Crystal & Symmetry & Functional & Lattice energy [kJ/mol] \\
\hline
Li(CF4)3(PF6) & P-1 & r2SCAN+rVV10 & 155.9 \\
C$_{4}$P$_{2}$F$_{12}$ & P$\bar{1}$, no. 2 & r2SCAN+rVV10 & 80.6 \\
HgC$_{4}$F$_{6}$ & P$\bar{1}$, no. 2 & rev-vdW-DF2 & 71.5 \\